Simulation summary

With r2SCAN+rVV10, we obtain for Cs4SnO4 [P21/c] an electron occupation of the 5p subshell per cesium atom of 5.9, an occupied Cs 5p band centre relative to the VBM of -7.45 eV, an electron occupation of the 5s subshell per tin atom of 0.8, an occupied Sn 5s band centre relative to the VBM of -6.08 eV, an electron occupation of the 5p subshell per tin atom of 1.1 and an occupied Sn 5p band centre relative to the VBM of -1.98 eV.
With r2SCAN+U, we obtain for the magnesium iron tantalum oxide Mg2FeTaO6 [P2_1/m] an electron occupation of the 3d subshell per iron atom of 5.6, an occupied Fe 3d band centre relative to the VBM of -5.66 eV, an electron occupation of the 5d subshell per tantalum atom of 2.4, an occupied Ta 5d band centre relative to the VBM of -4.51 eV, an electron occupation of the 2p subshell per oxygen atom of 5.2 and an occupied O 2p band centre relative to the VBM of -2.84 eV.
Calculations on the strontium niobium oxide SrNbO3 [P4/mbm] with r2SCAN yield an electron occupation of the 4d subshell per niobium atom of 3.0, a band center ε_4d − EF of occupied Nb states of -5.54 eV, an electron occupation of the 2p subshell per oxygen atom of 5.0 and a band center ε_2p − EF of occupied O states of -6.13 eV.
Calculations on the potassium lead neptunium chloride K2PbNpCl8 [P2/m] with r2SCAN+U yield an electron occupation of the 5f subshell per neptunium atom of 3.8, an occupied Np 5f band centre relative to the VBM of -1.62 eV, an electron occupation of the 3p subshell per chlorine atom of 5.5 and an occupied Cl 3p band centre relative to the VBM of -1.99 eV.
Calculations on the Ta-Ni-Pd compound TaNiPd [Cmcm] with r2SCAN yield an electron occupation of the 5d subshell per tantalum atom of 4.0, a band center ε_5d − EF of occupied Ta states of -2.91 eV, an electron occupation of the 3d subshell per nickel atom of 8.8, a band center ε_3d − EF of occupied Ni states of -2.30 eV, an electron occupation of the 4d subshell per palladium atom of 9.2 and a band center ε_4d − EF of occupied Pd states of -3.68 eV.
With r2SCAN, we obtain for the Mo-Co-Ru compound MoCo2Ru [Pmm2] an electron occupation of the 4d subshell per molybdenum atom of 5.3, a band center ε_4d − EF of occupied Mo states of -3.03 eV, an electron occupation of the 3d subshell per cobalt atom of 7.7, a band center ε_3d − EF of occupied Co states of -2.64 eV, an electron occupation of the 4d subshell per ruthenium atom of 7.3 and a band center ε_4d − EF of occupied Ru states of -3.21 eV.
With r2SCAN, we obtain for the Fe-Pd-Ag compound FePd6Ag3 [P2_1/m] an electron occupation of the 3d subshell per iron atom of 6.3, a band center ε_3d − EF of occupied Fe states of -4.11 eV, an electron occupation of the 4d subshell per palladium atom of 9.4, a band center ε_4d − EF of occupied Pd states of -2.48 eV, an electron occupation of the 4d subshell per silver atom of 9.8 and a band center ε_4d − EF of occupied Ag states of -4.37 eV.
Calculations on the Mg-Pt-Ag-In compound Mg5Pt2AgIn2 [P4/mbm] with r2SCAN yield an electron occupation of the 5d subshell per platinum atom of 9.4, a band center ε_5d − EF of occupied Pt states of -3.63 eV, an electron occupation of the 4d subshell per silver atom of 9.9, a band center ε_4d − EF of occupied Ag states of -5.33 eV, an electron occupation of the 5s subshell per indium atom of 1.5 and a band center ε_5s − EF of occupied In states of -5.75 eV.
Calculations on the zirconium lead silicide Zr5Pb3Si [P6_3/mcm] with r2SCAN yield an electron occupation of the 4d subshell per zirconium atom of 3.1, a band center ε_4d − EF of occupied Zr states of -1.76 eV, an electron occupation of the 6s subshell per lead atom of 1.4, a band center ε_6s − EF of occupied Pb states of -9.14 eV, an electron occupation of the 6p subshell per lead atom of 2.9 and a band center ε_6p − EF of occupied Pb states of -2.58 eV.
With r2SCAN+rVV10, we obtain for Sr2NiGe [R3m] an electron occupation of the 3d subshell per nickel atom of 9.0, a band center ε_3d − EF of occupied Ni states of -1.61 eV, an electron occupation of the 4s subshell per germanium atom of 1.7, a band center ε_4s − EF of occupied Ge states of -8.50 eV, an electron occupation of the 4p subshell per germanium atom of 3.8 and a band center ε_4p − EF of occupied Ge states of -2.32 eV.
Calculations on Ca2InAlS5 [Cmc21] with r2SCAN yield an electron occupation of the 5s subshell per indium atom of 0.9, an occupied In 5s band centre relative to the VBM of -5.79 eV, an electron occupation of the 5p subshell per indium atom of 1.6, an electron occupation of the 3p subshell per aluminum atom of 1.7, an electron occupation of the 3p subshell per sulfur atom of 5.0 and an occupied S 3p band centre relative to the VBM of -1.89 eV.
Calculations on the lanthanum zinc nitride La4ZnN2 [Cmcm] with r2SCAN yield an electron occupation of the 5d subshell per lanthanum atom of 1.9, a band center ε_5d − EF of occupied La states of -1.71 eV, an electron occupation of the 4f subshell per lanthanum atom of 0.2, a band center ε_4f − EF of occupied La states of -1.83 eV, an electron occupation of the 3d subshell per zinc atom of 9.9 and a band center ε_3d − EF of occupied Zn states of -7.07 eV.